Computed values

Sn₁₄GeC (space group F4̄3m, cubic) by GFN1-xTB (tight binding) → mean atomic volume 29.7 Å3/atom